The Zr–vacancy pair (VW–ZrW) in W (space group Im-3m) (lowest-energy structure on the migration pathway) was studied in DFT-r2SCAN (remark: the same calculation in PBEsol missed its lab check), where its lowest eigenvalue of the elastic dipole tensor (positive for lattice expansion) equals -6.6 eV, its intermediate principal elastic dipole component (sign convention: positive = expansive) equals 0.6 eV and its maximum eigenvalue of the elastic dipole tensor P<sub>ij</sub> (positive = expansive) equals 0.6 eV.
Within DFT-HSE06, the complex formed by a Ge-for-Si substitution and a C-for-O substitution (GeSi–CO) in alpha-quartz O<sub>2</sub>Si (lowest formation energy configuration for each q) (remark: the supercell may bias an open shell's anisotropy; not checked against measurements) is found to have a lowest principal elastic dipole moment at charge 0 (positive sign: defect expands the lattice) of -0.7 eV, a second-largest principal component of the elastic dipole tensor for charge state 0 (positive if the defect expands the lattice) of 1.2 eV and a largest principal value of the elastic dipole tensor in charge state 0 (positive for lattice expansion) of 8.1 eV.
An In-on-As antisite defect (InAs) in CuAu-I ordered As<sub>2</sub>GaIn (alloy with ordered site occupancies, energetically preferred defect structure taken separately for each charge) was studied in DFT-HSE06 (remark: the spin is unsure; not checked against measurements), where its minimum eigenvalue of the elastic dipole tensor P(q = +2), electron chemical potential at the VBM (positive for a defect that expands the host) equals 4.0 eV, its intermediate principal double-force moment of the defect (elastic dipole, positive = expansive), charge +2, Fermi level at the top of the valence band equals 4.4 eV and its highest principal component of the elastic dipole tensor, P<sub>max</sub> (charge state +2, Fermi level at the valence band maximum, positive for expansion of the host) equals 17.7 eV.
Within DD-r2SCAN, the complex formed by a C-for-N substitution and a B-for-Si substitution (CN–BSi) in N<sub>2</sub>OSi<sub>2</sub> (space group Cmc2<sub>1</sub>) (lowest formation energy configuration for each q) (remark: not checked against measurements) is found to have a lowest principal elastic dipole moment at charge 0 (positive sign: defect expands the lattice) of -26.6 eV, a second-largest principal component of the elastic dipole tensor for charge state 0 (positive if the defect expands the lattice) of -5.8 eV and a largest principal value of the elastic dipole tensor in charge state 0 (positive for lattice expansion) of 3.2 eV.
Within DFT-r2SCAN, B on Ga's site next to Mn on Ga's site in wurtzite GaN (space group P63mc) (in its lowest form at each charge) (remark: not checked against measurements) is found to have a minimum eigenvalue of the elastic dipole tensor P(q = +1), electron chemical potential at the VBM (positive for a defect that expands the host) of -21.1 eV, an intermediate principal double-force moment of the defect (elastic dipole, positive = expansive), charge +1, Fermi level at the top of the valence band of -17.6 eV and a highest principal component of the elastic dipole tensor, P<sub>max</sub> (charge state +1, Fermi level at the valence band maximum, positive for expansion of the host) of -10.6 eV.
As on Ge's site next to N on Ge's site in diamond-cubic Ge (space group Fd-3m) (in its lowest form at each charge) was studied in DFT-HSE06, where its lowest principal elastic dipole moment at charge 0 (positive sign: defect expands the lattice) equals -16.1 eV, its second-largest principal component of the elastic dipole tensor for charge state 0 (positive if the defect expands the lattice) equals -16.1 eV and its largest principal value of the elastic dipole tensor in charge state 0 (positive for lattice expansion) equals 5.5 eV.
Within DFT-r2SCAN, the complex formed by a Zn-for-Ga substitution and a C-for-O substitution (ZnGa–CO) in beta-Ga<sub>2</sub>O<sub>3</sub> (space group C2/m) (lowest formation energy configuration for each q) (remark: not checked against measurements) is found to have a minimum eigenvalue of the elastic dipole tensor P(q = +3), electron chemical potential at the VBM (positive for a defect that expands the host) of 2.8 eV, an intermediate principal double-force moment of the defect (elastic dipole, positive = expansive), charge +3, Fermi level at the top of the valence band of 8.9 eV and a highest principal component of the elastic dipole tensor, P<sub>max</sub> (charge state +3, Fermi level at the valence band maximum, positive for expansion of the host) of 13.1 eV.
C on O's site next to N on O's site in α-Al2O3 (space group R-3c) (in its lowest form at each charge) was studied in DD-r2SCAN (remark: the spin is unsure; the supercell may bias an open shell's anisotropy; not checked against measurements), where its minimum eigenvalue of the elastic dipole tensor P(q = +1), electron chemical potential at the VBM (positive for a defect that expands the host) equals 3.3 eV, its intermediate principal double-force moment of the defect (elastic dipole, positive = expansive), charge +1, Fermi level at the top of the valence band equals 13.5 eV and its highest principal component of the elastic dipole tensor, P<sub>max</sub> (charge state +1, Fermi level at the valence band maximum, positive for expansion of the host) equals 19.1 eV.
Within DD-r2SCAN, the complex formed by Sb on a lattice site and Pt on a lattice site (SbSi–PtSi) in diamond cubic Si (lowest formation energy configuration for each q) (remark: the spin is unsure) is found to have a lowest principal elastic dipole moment at charge 0 (positive sign: defect expands the lattice) of -1.5 eV, a second-largest principal component of the elastic dipole tensor for charge state 0 (positive if the defect expands the lattice) of 6.1 eV and a largest principal value of the elastic dipole tensor in charge state 0 (positive for lattice expansion) of 14.8 eV.
Within DFT-HSE06, C on Si's site next to a vacancy of Si in 4H-SiC (space group P63mc) (in its lowest form at each charge) (remark: the spin is unsure; not checked against measurements) is found to have a lowest principal elastic dipole moment at charge 0 (positive sign: defect expands the lattice) of -15.0 eV, a second-largest principal component of the elastic dipole tensor for charge state 0 (positive if the defect expands the lattice) of -8.5 eV and a largest principal value of the elastic dipole tensor in charge state 0 (positive for lattice expansion) of -5.7 eV.
Within DFT-HSE06, the complex formed by a Sr-for-Hf substitution and a C-for-O substitution (SrHf–CO) in ferroelectric orthorhombic HfO<sub>2</sub> (lowest formation energy configuration for each q) (remark: not checked against measurements) is found to have a lowest principal elastic dipole moment at charge 0 (positive sign: defect expands the lattice) of 13.2 eV, a second-largest principal component of the elastic dipole tensor for charge state 0 (positive if the defect expands the lattice) of 18.0 eV and a largest principal value of the elastic dipole tensor in charge state 0 (positive for lattice expansion) of 27.4 eV.
The complex formed by a P-for-Si substitution and an Al-for-Si substitution (PSi–AlSi) in HfO<sub>4</sub>Si (space group I4<sub>1</sub>/amd) (lowest formation energy configuration for each q) was studied in DD-r2SCAN (remark: the supercell may bias an open shell's anisotropy; not checked against measurements), where its minimum eigenvalue of the elastic dipole tensor P(q = +1), electron chemical potential at the VBM (positive for a defect that expands the host) equals 1.2 eV, its intermediate principal double-force moment of the defect (elastic dipole, positive = expansive), charge +1, Fermi level at the top of the valence band equals 6.2 eV and its highest principal component of the elastic dipole tensor, P<sub>max</sub> (charge state +1, Fermi level at the valence band maximum, positive for expansion of the host) equals 9.4 eV.
Within DFT-r2SCAN, the complex formed by a vacancy on the Ga sublattice and a Fe-for-Ga substitution (VGa–FeGa) in zinc-blende AsGa (space group F-43m) (lowest-energy structure on the migration pathway) (remark: this method missed its lab check) is found to have a minimum eigenvalue of the elastic dipole tensor P(q = -3), electron chemical potential at the VBM (positive for a defect that expands the host) of -7.3 eV, an intermediate principal double-force moment of the defect (elastic dipole, positive = expansive), charge -3, Fermi level at the top of the valence band of -5.9 eV and a highest principal component of the elastic dipole tensor, P<sub>max</sub> (charge state -3, Fermi level at the valence band maximum, positive for expansion of the host) of -5.3 eV.
The complex formed by a Si-for-Zr substitution and a Nb-for-Zr substitution (SiZr–NbZr) in monoclinic O<sub>2</sub>Zr (lowest formation energy configuration for each q) was studied in DFT-HSE06 (remark: not checked against measurements), where its minimum eigenvalue of the elastic dipole tensor P(q = +1), electron chemical potential at the VBM (positive for a defect that expands the host) equals -21.2 eV, its intermediate principal double-force moment of the defect (elastic dipole, positive = expansive), charge +1, Fermi level at the top of the valence band equals -4.1 eV and its highest principal component of the elastic dipole tensor, P<sub>max</sub> (charge state +1, Fermi level at the valence band maximum, positive for expansion of the host) equals -0.6 eV.
The complex formed by a Si-for-B substitution and a C-for-N substitution (SiB–CN) in cubic BN (lowest formation energy configuration for each q) was studied in DFT-r2SCAN (remark: not checked against measurements), where its minimum eigenvalue of the elastic dipole tensor P(q = +1), electron chemical potential at the VBM (positive for a defect that expands the host) equals 16.9 eV, its intermediate principal double-force moment of the defect (elastic dipole, positive = expansive), charge +1, Fermi level at the top of the valence band equals 22.9 eV and its highest principal component of the elastic dipole tensor, P<sub>max</sub> (charge state +1, Fermi level at the valence band maximum, positive for expansion of the host) equals 22.9 eV.
Within DFT-r2SCAN, a Cr-for-Ga substitution (CrGa) in zinc-blende GaSb (space group F-43m) (lowest formation energy configuration for each q) (remark: not checked against measurements) is found to have a minimum eigenvalue of the elastic dipole tensor P(q = -1), electron chemical potential at the VBM (positive for a defect that expands the host) of -2.3 eV, an intermediate principal double-force moment of the defect (elastic dipole, positive = expansive), charge -1, Fermi level at the top of the valence band of 2.4 eV and a highest principal component of the elastic dipole tensor, P<sub>max</sub> (charge state -1, Fermi level at the valence band maximum, positive for expansion of the host) of 2.4 eV.
Within DD-r2SCAN, the complex formed by a S-for-O substitution and an Ag-for-Zn substitution (SO–AgZn) in B4 OZn (lowest formation energy configuration for each q) (remark: not checked against measurements) is found to have a lowest principal elastic dipole moment at charge 0 (positive sign: defect expands the lattice) of 12.7 eV, a second-largest principal component of the elastic dipole tensor for charge state 0 (positive if the defect expands the lattice) of 19.3 eV and a largest principal value of the elastic dipole tensor in charge state 0 (positive for lattice expansion) of 19.3 eV.
Within DD-r2SCAN, the complex formed by a Hf-for-Al substitution and a Be-for-Al substitution (HfAl–BeAl) in wurtzite AlN (space group P6<sub>3</sub>mc) (lowest formation energy configuration for each q) (remark: not checked against measurements) is found to have a minimum eigenvalue of the elastic dipole tensor P(q = -1), electron chemical potential at the VBM (positive for a defect that expands the host) of -2.3 eV, an intermediate principal double-force moment of the defect (elastic dipole, positive = expansive), charge -1, Fermi level at the top of the valence band of 12.0 eV and a highest principal component of the elastic dipole tensor, P<sub>max</sub> (charge state -1, Fermi level at the valence band maximum, positive for expansion of the host) of 13.4 eV.
An interstitial Ca atom (Ca<sub>i</sub>) in wurtzite BeO (space group P6<sub>3</sub>mc) (lowest-energy structure on the migration pathway) was studied in DFT-r2SCAN (remark: depends on the cell's size; not checked against measurements), where its minimum eigenvalue of the elastic dipole tensor P(q = +2), electron chemical potential at the VBM (positive for a defect that expands the host) equals 27.8 eV, its intermediate principal double-force moment of the defect (elastic dipole, positive = expansive), charge +2, Fermi level at the top of the valence band equals 30.0 eV and its highest principal component of the elastic dipole tensor, P<sub>max</sub> (charge state +2, Fermi level at the valence band maximum, positive for expansion of the host) equals 41.5 eV.
Within DD-r2SCAN, the complex formed by an Y-for-Ca substitution and a Na-for-Ca substitution (YCa–NaCa) in fluorite CaF<sub>2</sub> (lowest formation energy configuration for each q) (remark: not checked against measurements) is found to have a lowest principal elastic dipole moment at charge 0 (positive sign: defect expands the lattice) of 0.1 eV, a second-largest principal component of the elastic dipole tensor for charge state 0 (positive if the defect expands the lattice) of 0.1 eV and a largest principal value of the elastic dipole tensor in charge state 0 (positive for lattice expansion) of 0.5 eV.
Within DFT-PBEsol, an interstitial Ar atom (Ar<sub>i</sub>) in rutile O<sub>2</sub>Sn (space group P4<sub>2</sub>/mnm) (lowest-energy structure on the migration pathway) (remark: not checked against measurements) is found to have a lowest principal elastic dipole moment at charge 0 (positive sign: defect expands the lattice) of 10.4 eV, a second-largest principal component of the elastic dipole tensor for charge state 0 (positive if the defect expands the lattice) of 16.3 eV and a largest principal value of the elastic dipole tensor in charge state 0 (positive for lattice expansion) of 16.3 eV.
Within DFT-r2SCAN, the complex formed by a Sc-for-Mg substitution and a F-for-O substitution (ScMg–FO) in MgO (space group Fm-3m) (lowest formation energy configuration for each q) (remark: the supercell may bias an open shell's anisotropy; not checked against measurements) is found to have a minimum eigenvalue of the elastic dipole tensor P(q = +1), electron chemical potential at the VBM (positive for a defect that expands the host) of 7.3 eV, an intermediate principal double-force moment of the defect (elastic dipole, positive = expansive), charge +1, Fermi level at the top of the valence band of 8.0 eV and a highest principal component of the elastic dipole tensor, P<sub>max</sub> (charge state +1, Fermi level at the valence band maximum, positive for expansion of the host) of 10.3 eV.